Simulation summary

r2SCAN+rVV10 run on SrV3O7 (Pmmn), Nb substituting for V (9-fold site), 1 in 12 (remark: doubtful: the cell's symmetry or starting geometry may have kept it from a lower structure) finished: substitutional energy = 0.27 eV
r2SCAN meta-GGA run on stannite Cu2HgSiTe4 (I-42m), Sb substituting for Si, 1 in 5 (remark: doubtful) finished: substitutional energy = 0.72 eV
DFT (PBEsol) run on In6NP4As (P3m1), Sn-on-In substitution (site 2 of 6), sublattice concentration 1/18 (remark: doubtful) finished: substitutional energy = 0.56 eV
BEEF-vdW run on Mo3WP6As2 (Cm), Ge-on-P substitution (site 2 of 6), sublattice concentration 1/18 (remark: doubtful: it includes the strain energy of another functional's geometry) finished: substitutional energy = 1.03 eV
AM05 run on Ta2TiB4 (Immm), W-on-Ta substitution, sublattice concentration 1/10 (remark: doubtful: it includes the strain energy of another functional's geometry) finished: substitutional energy = 0.76 eV
HSE06 hybrid DFT run on aluminum diboride (P6/mmm), As-on-Al substitution, sublattice concentration 1/18 (remark: doubtful: it includes the strain energy of another functional's geometry) finished: substitutional energy = 3.49 eV
PET-OMat-S (machine-learned potential) run on AlFe8Ti3 (P3m1), Mg-on-Ti substitution (next to 1 Al, 12 Fe and 3 Ti), sublattice concentration 1/9 finished: substitutional energy = 1.27 eV
PET-OMat-S+D3(BJ) (machine-learned potential) run on GaIn3TeSe3 (Cm), S-on-Te substitution (next to 3 In), sublattice concentration 1/6 finished: substitutional energy = -0.92 eV
r2SCAN meta-GGA run on Zr3TiRh4 (P4/mmm), Ta substituting for Zr (12-fold site), 1 in 12 (remark: doubtful) finished: substitutional energy = 0.84 eV
r2SCAN meta-GGA run on Hg3Se2Cl2 (I2_13), As-on-Se substitution, sublattice concentration 1/8 (remark: doubtful: it includes the strain energy of another functional's geometry) finished: substitutional energy = 1.53 eV
HSE06 hybrid DFT run on SrCu2SiS4 (I-42m), Bi substituting for Si, 1 in 4 (remark: doubtful: it includes the strain energy of another functional's geometry) finished: substitutional energy = 3.83 eV
PET-MAD-S 1.6 (machine-learned potential) run on InZnCa (Pnma), Si-on-In substitution, sublattice concentration 1/8 finished: substitutional energy = 0.18 eV
rev-vdW-DF2 run on Ga2SiTe (I-42d), Ge-on-Si substitution, sublattice concentration 1/8 (remark: doubtful: it includes the strain energy of another functional's geometry) finished: substitutional energy = -0.14 eV
rVV10 run on AgSe2NbO7 (Cmcm), Al-on-Se substitution, sublattice concentration 1/8 finished: substitutional energy = -3.88 eV
r2SCAN+rVV10 run on GaIn2P3 (R3), Pb-on-In substitution (site 2 of 2), sublattice concentration 1/16 finished: substitutional energy = 1.86 eV
r2SCAN meta-GGA run on AuBaSbTe3 (P2_1/m), Bi-on-Te substitution (next to 1 Au and 2 Sb), sublattice concentration 1/12 finished: substitutional energy = 1.06 eV
r2SCAN meta-GGA run on Zr5Sb3Se (P6_3/mcm), S-on-Se substitution, sublattice concentration 1/4 finished: substitutional energy = -1.02 eV
HSE06 hybrid DFT run on Al3Ti4 (Cmmm), Zn-on-Al substitution, sublattice concentration 1/12 finished: substitutional energy = 0.45 eV
optB88-vdW run on Zn2Cd3Mg3Se8 (P-4), Hg-on-Cd substitution (site 2 of 2), sublattice concentration 1/6 (remark: doubtful: it includes the strain energy of another functional's geometry) finished: substitutional energy = 0.98 eV
r2SCAN meta-GGA run on SnCo2Mg (P4/mmm), Sb-on-Sn substitution, sublattice concentration 1/8 finished: substitutional energy = -0.01 eV
SevenNet-l3i5 (machine-learned potential) run on potassium hexachloroniobate(IV) (P4/mnc), I-on-Cl substitution (1-fold site), sublattice concentration 1/24 finished: substitutional energy = 0.94 eV
AM05 run on AgLaMg (P31m), Cd-on-Ag substitution (next to 3 La and 6 Mg), sublattice concentration 1/9 (remark: doubtful: it includes the strain energy of another functional's geometry) finished: substitutional energy = -0.01 eV
r2SCAN meta-GGA run on Cd2SnO4 (Pbam), Ge substituting for Cd, 1 in 8 finished: substitutional energy = 1.22 eV
r2SCAN+D3(BJ)-ATM run on Al2InBN4 (P-42m), Sc-on-In substitution, sublattice concentration 1/8 (remark: doubtful: it includes the strain energy of another functional's geometry) finished: substitutional energy = -3.15 eV
DFT (PBEsol) run on Fe6CoPt (Pmmm), Au substituting for Pt, 1 in 4 finished: substitutional energy = 1.02 eV
r2SCAN meta-GGA run on Nb5Se4 (I4/m), Bi-on-Nb substitution (7-fold site), sublattice concentration 1/15 finished: substitutional energy = 3.79 eV
r2SCAN meta-GGA run on AlGaIn2As4 (Pm), Te-on-As substitution (next to 1 Ga and 3 In), sublattice concentration 1/16 finished: substitutional energy = 0.90 eV
DFT (PBEsol) run on CsHS2O7 (P-1), P-on-O substitution (site 7 of 7), sublattice concentration 1/28 finished: substitutional energy = 3.72 eV
HSE06 hybrid DFT run on Co3Ni5Ge8 (Pm), In substituting for Ge (site 2 of 8), 1 in 16 finished: substitutional energy = 1.13 eV
DFT (PBEsol) run on GaNiPd (P4/nmm), Zn-on-Ga substitution, sublattice concentration 1/8 finished: substitutional energy = 0.90 eV
HSE06 hybrid DFT run on Pd5Y2Si2 (P4/mmm), Zn-on-Si substitution, sublattice concentration 1/8 (remark: doubtful: it includes the strain energy of another functional's geometry) finished: substitutional energy = 1.23 eV
DFT-LDA run on strontium stannate (Imma), Ca-on-Sr substitution, sublattice concentration 1/6 finished: substitutional energy = 0.10 eV